{"compound": "C28H12F4I2N2", "space_group": "P-1, triclinic", "method": "r²SCAN+rVV10", "E_f [eV per atom]": -0.01}
{"compound": "Bi1 S6 Sn3", "space_group": "P21/m, monoclinic", "method": "r²SCAN+rVV10", "E_f [eV per atom]": -0.44}
{"compound": "Ba2 Mg1 Sr1", "space_group": "P4/mmm, tetragonal", "method": "DFT-r2SCAN", "E_f [eV per atom]": -0.03}
{"compound": "Hf1 Sc2", "space_group": "Cm, monoclinic", "method": "DFT-r2SCAN", "E_f [eV per atom]": 0.04}
{"compound": "Al1 F4 Tl1", "space_group": "I4/mcm, tetragonal", "method": "DFT-r2SCAN", "E_f [eV per atom]": -3.26}
{"compound": "F6 H2 Na1 Pu1", "space_group": "P21/c, monoclinic", "method": "DFT-r2SCAN", "E_f [eV per atom]": -2.90}
{"compound": "LuSeCl", "space_group": "Pmmn", "method": "r²SCAN+rVV10", "E_f [eV per atom]": -2.32}
{"compound": "Ba2 Fe1 In1 O6", "space_group": "Fm-3m, cubic", "method": "r²SCAN+U", "E_f [eV per atom]": -2.18}
{"compound": "Cs5 Ir1 O6", "space_group": "C2/m, monoclinic", "method": "DFT-r2SCAN", "E_f [eV per atom]": -1.28}
{"compound": "F12 Na6 Rh1", "space_group": "P-1, triclinic", "method": "DFT-r2SCAN", "E_f [eV per atom]": -2.35}
{"compound": "Al1 Ni5", "space_group": "P-62m, hexagonal", "method": "DFT-r2SCAN", "E_f [eV per atom]": -0.23}
{"compound": "Cl8 In3 K3 Mg1", "space_group": "R-3m, rhombohedral", "method": "r²SCAN+rVV10", "E_f [eV per atom]": -1.71}
{"compound": "Na3YPa2Se6", "space_group": "C2/m", "method": "r²SCAN+rVV10", "E_f [eV per atom]": -1.64}
{"compound": "Rb4H2IBr", "space_group": "P2/m", "method": "r²SCAN+rVV10", "E_f [eV per atom]": -1.02}
{"compound": "Li3 N4 Nb1 Sr2", "space_group": "Pnnm, orthorhombic", "method": "DFT-r2SCAN", "E_f [eV per atom]": -1.04}
{"compound": "Au4 Ga2 La3", "space_group": "C2/m, monoclinic", "method": "DFT-r2SCAN", "E_f [eV per atom]": -0.88}
{"compound": "Ca2YIn3", "space_group": "P4/mmm", "method": "DFT-r2SCAN", "E_f [eV per atom]": -0.59}
{"compound": "La6InGe2", "space_group": "Immm", "method": "DFT-r2SCAN", "E_f [eV per atom]": -0.63}
{"compound": "K2TlCuBr5", "space_group": "Cmc21", "method": "r²SCAN+U+rVV10", "E_f [eV per atom]": -1.21}
{"compound": "Ca2AsAt", "space_group": "R-3m", "method": "r²SCAN+rVV10", "E_f [eV per atom]": -1.55}
{"compound": "Ir3 Pt1 Sc2 Si4", "space_group": "P-4m2, tetragonal", "method": "DFT-r2SCAN", "E_f [eV per atom]": -1.03}
{"compound": "Au2 Rh1 Y1", "space_group": "I4/mmm, tetragonal", "method": "DFT-r2SCAN", "E_f [eV per atom]": -0.69}
{"compound": "Ir5PtAl6", "space_group": "Cmmm", "method": "DFT-r2SCAN", "E_f [eV per atom]": -1.01}
{"compound": "Au2 Mn1 Pt5", "space_group": "I4/mmm, tetragonal", "method": "DFT-r2SCAN", "E_f [eV per atom]": -0.23}